First-principles data

- alpha-RhBi₂: r2SCAN+rVV10 density 11.81 g cm⁻³, energy relative to the most stable decomposition products -49 meV per atom, atomization energy per atom 3.87 eV per atom, density of states at the Fermi level 0.16 per eV per atom [measured: density 11.86 g/cm³ (α, pycnometric)]
- rhombohedral Y₂TiAl₃ [R3̄m, No. 166]: PBEsol density 4.16 g cm⁻³, energy relative to the most stable decomposition products -8 meV per atom, density of states at the Fermi level 0.65 per eV per atom
- rhombohedral Bi₂GeTe₄ [R3̄m, No. 166]: rev-vdW-DF2 density 7.30 g cm⁻³, energy relative to the most stable decomposition products 4 meV per atom [measured: density 7.54 g/cm³ (hexagonal, experimental density)]
- rhombohedral Zn₃Al₂O₆ [R3m, No. 160]: r2SCAN density 5.00 g cm⁻³, energy relative to the most stable decomposition products 119 meV per atom, atomization energy per atom 4.92 eV per atom
- GaGeTe [R-3m]: r2SCAN+rVV10 density 5.40 g cm⁻³, energy relative to the most stable decomposition products -3 meV per atom, atomization energy per atom 3.48 eV per atom [measured: density 5.46 g/cm³ (rhombohedral, calculated from lattice parameters, X-ray)]
- BaCu2SnS4 [P3121]: r2SCAN density 4.58 g cm⁻³, energy relative to the most stable decomposition products -14 meV per atom, atomization energy per atom 4.07 eV per atom [measured: BaCu2SnS4 (trigonal, P31): density 4.574 g/cm³ (single crystal, calculated from X-ray cell)]
- hexagonal Li₂Ni₁₂P₇ [P6̄, No. 174]: r2SCAN+rVV10 density 6.45 g cm⁻³, energy relative to the most stable decomposition products -19 meV per atom, atomization energy per atom 4.75 eV per atom, density of states at the Fermi level 0.52 per eV per atom
- orthorhombic Tc₂Co [Cmcm, No. 63]: r2SCAN density 10.75 g cm⁻³, energy relative to the most stable decomposition products 124 meV per atom, atomization energy per atom 5.63 eV per atom, density of states at the Fermi level 0.87 per eV per atom
- monoclinic YCBr [C2/m, No. 12]: rev-vdW-DF2 density 4.69 g cm⁻³, energy relative to the most stable decomposition products -9 meV per atom, density of states at the Fermi level 0.27 per eV per atom
- Hf2TlC [P63/mmc]: r2SCAN density 13.41 g cm⁻³, energy relative to the most stable decomposition products -41 meV per atom, atomization energy per atom 6.33 eV per atom, density of states at the Fermi level 0.23 per eV per atom [measured: density 13.65 g/cm³ (M2AX (211 MAX phase), theoretical density from lattice parameters)]
- monoclinic La₃Bi₂Te [C2/c, No. 15], no spin: r2SCAN+rVV10 density 7.51 g cm⁻³, atomization energy per atom 4.89 eV per atom, density of states at the Fermi level 0.363 per eV per atom
- orthorhombic Th₅Sc₃ [Cmmm, No. 65]: r2SCAN density 9.05 g cm⁻³, energy relative to the most stable decomposition products 55 meV per atom, atomization energy per atom 5.17 eV per atom, density of states at the Fermi level 1.30 per eV per atom
- tetragonal Ir₅Ge₇ [I4mm, No. 107]: r2SCAN density 12.34 g cm⁻³, energy relative to the most stable decomposition products 67 meV per atom, atomization energy per atom 5.50 eV per atom, density of states at the Fermi level 0.44 per eV per atom
- K2CrOF5 [Cmcm]: r2SCAN+U density 2.97 g cm⁻³, energy relative to the most stable decomposition products 52 meV per atom
- AgCdGaTe3 [Cm]: r2SCAN+rVV10 density 5.88 g cm⁻³, energy relative to the most stable decomposition products 22 meV per atom, atomization energy per atom 2.86 eV per atom
- rhombohedral LaYO₂ [R3̄m, No. 166]: r2SCAN density 5.13 g cm⁻³, energy relative to the most stable decomposition products 132 meV per atom, density of states at the Fermi level 0.15 per eV per atom
- tetragonal CoGa₃ [P4₂/mnm, No. 136]: revTPSS density 7.40 g cm⁻³, density of states at the Fermi level 0.20 per eV per atom
- monoclinic CdAlSbS [Cc, No. 9]: r2SCAN+rVV10 density 4.60 g cm⁻³, energy relative to the most stable decomposition products 66 meV per atom, atomization energy per atom 3.25 eV per atom
- Hg4TeSe3 [P-43m]: r2SCAN+rVV10 density 7.97 g cm⁻³, energy relative to the most stable decomposition products 27 meV per atom, atomization energy per atom 1.90 eV per atom, density of states at the Fermi level 0.01 per eV per atom
- monoclinic zirconium dioxide: r2SCAN density 5.78 g cm⁻³, energy relative to the most stable decomposition products -364 meV per atom, atomization energy per atom 7.53 eV per atom [measured: density 5850 kg/m³ (monoclinic baddeleyite, 298 K), cohesive energy 7.562 eV per atom (monoclinic, 0 K)]
- cubic InNb₃N₄ [Pm3̄m, No. 221]: r2SCAN density 8.24 g cm⁻³, energy relative to the most stable decomposition products 485 meV per atom, atomization energy per atom 5.69 eV per atom, density of states at the Fermi level 0.52 per eV per atom
- rhombohedral Rb₃BiO₄ [R3c, No. 161]: r2SCAN density 4.97 g cm⁻³, energy relative to the most stable decomposition products 44 meV per atom, atomization energy per atom 3.34 eV per atom
- orthorhombic BaCo(PO₄)F [P2₁2₁2₁, No. 19]: r2SCAN+U+rVV10 density 4.96 g cm⁻³, energy relative to the most stable decomposition products -14 meV per atom
- rhombohedral Ba₂Ni₂I [R3̄m, No. 166]: r2SCAN density 5.67 g cm⁻³, energy relative to the most stable decomposition products 0 meV per atom, atomization energy per atom 3.57 eV per atom, density of states at the Fermi level 0.29 per eV per atom
- C15 ScAl₂ [Fd3̄m, No. 227]: r2SCAN density 3.05 g cm⁻³, energy relative to the most stable decomposition products -50 meV per atom, atomization energy per atom 4.27 eV per atom, density of states at the Fermi level 0.57 per eV per atom [measured: density 3.017 g/cm³ (X-ray density)]
- Pb2Y2O7 [Fd-3m]: r2SCAN density 7.70 g cm⁻³, energy relative to the most stable decomposition products -34 meV per atom, atomization energy per atom 5.36 eV per atom
- cubic RhZn [Pm3̄m, No. 221]: r2SCAN density 10.48 g cm⁻³, energy relative to the most stable decomposition products -41 meV per atom, atomization energy per atom 3.87 eV per atom, density of states at the Fermi level 0.47 per eV per atom
- hexagonal InHf₃N₂ [P6̄m2, No. 187]: r2SCAN density 12.55 g cm⁻³, energy relative to the most stable decomposition products 70 meV per atom, atomization energy per atom 6.56 eV per atom, density of states at the Fermi level 0.48 per eV per atom
- tetragonal SrY₄Mg₅ [P4/mmm, No. 123]: r2SCAN density 3.20 g cm⁻³, energy relative to the most stable decomposition products 14 meV per atom, atomization energy per atom 2.78 eV per atom, density of states at the Fermi level 0.86 per eV per atom
- cubic Ti₂MoPb [Fm3̄m, No. 225]: r2SCAN density 9.42 g cm⁻³, energy relative to the most stable decomposition products 132 meV per atom, atomization energy per atom 4.48 eV per atom, density of states at the Fermi level 0.31 per eV per atom
- CdGeAsP [I212121]: r2SCAN density 5.07 g cm⁻³, energy relative to the most stable decomposition products 6 meV per atom, atomization energy per atom 2.96 eV per atom
- tetragonal Mo₃Al₂GeSi₃ [I4mm, No. 107]: r2SCAN+rVV10 density 6.50 g cm⁻³, energy relative to the most stable decomposition products 74 meV per atom, atomization energy per atom 5.22 eV per atom, density of states at the Fermi level 0.47 per eV per atom